DFT results

When the reaction AsCl3(g) → AsCl2* + Cl* (dissociative adsorption) at the two atoms of one dimer (bare Si and bare Si) on Si(001)-(2×1):Cl surface, apart from the reacting sites (2.36 nm² cell) is calculated with r2SCAN+rVV10 (remark: this method missed its lab check on barriers; no saddle was found), the activation barrier (from the start of the path) is 0.00 eV. We ran HSE06-D3(BJ)//r2SCAN+rVV10 on the reaction O-SiMe3* + Si2Cl6 → O-Si(SiCl3)Cl2* + SiMe3Cl (inhibitor's displacement; following O-H* + SiMe3(NMe2) → O-SiMe3* + HNMe2; the grafted Si is bonded to one O of the surface; SiCl3 = trichlorosilyl) on α-cristobalite SiO2(101) with 4.9 Q3 silanols (single Si-OH) per nm² (1.63 nm² cell) (remark: not checked against measurements) and found that its activation barrier (from the adsorbed state) is 3.01 eV, its transition-state energy (relative to the separated reactants) is 2.25 eV, its reverse barrier (from the adsorbed products) is 3.21 eV and its overall barrier (largest rise from any state to a later one, desorption included) is 3.01 eV.